- amorphous InGaZnO4 of low density (5.24 g/cm³), Ga atom (bonded to 4 O; 3.24 Å from the defect) at an O vacancy holding one H (charge +1; as H on metal; the missing O was bonded to 1 In and 2 Zn; nearest metals Zn at 1.8 Å, In at 2.2 Å, Zn at 2.9 Å, Ga at 3.1 Å and Ga at 3.2 Å): r2SCAN (remark: such values missed their lab check; a learned potential made the glass) quadrupole coupling C_Q of ⁷¹Ga -13.0 MHz, field-gradient asymmetry η 0.66